{"formula": "Zr3Si2", "sg": "P4/mbm", "case": "(100) surface, 3.6 Å film", "xc": "r²SCAN", "electronic DOS in a window of about ±0.2 eV centered on the Fermi energy [states/eV per atom]": 1.106}
{"formula": "2H-gallium phosphide", "case": "(11-20) facet, film thickness 5.8 Å", "xc": "PBEsol", "VBM depth below vacuum [eV]": 5.70, "observed": "GaP (F-43m): ionisation energy 6.01 eV"}
{"formula": "chalcopyrite CdSiAs2", "sg": "I-42d", "case": "Al substituting for Cd, 1 in 8", "xc": "PET-MAD-S 1.6 (machine-learned potential)", "substitution energy E_sub [eV]": 0.01}
{"formula": "trigonal N3TiVZr", "sg": "P3m1", "case": "(11-20) facet, film thickness 7.6 Å", "xc": "PBEsol", "electronic DOS in a window of about ±0.2 eV centered on the Fermi energy [states/eV per atom]": 0.586}
{"formula": "chalcopyrite CaGeN2", "case": "Sb_Ge, site fraction 1/8", "xc": "PBE", "remark": "doubtful: it includes the strain energy of another functional's geometry", "substitution energy E_sub [eV]": 2.90}
{"formula": "tetragonal As2Ga3P", "sg": "I-4m2", "case": "(100) facet, film thickness 4.0 Å", "xc": "PBEsol", "mean NN distance [Å]": 2.345, "distance between the top and bottom atomic planes of the slab [Å]": 3.497, "shortest interatomic distance [Å]": 2.276}
{"formula": "In3AlSb2P2", "sg": "Pmm2", "xc": "PBE", "E_f [eV per atom]": -0.17}
{"formula": "orthorhombic GeSi5W3", "sg": "Fmm2", "case": "(010) facet, film thickness 13.8 Å", "xc": "PBE", "workfunction [eV]": 4.36}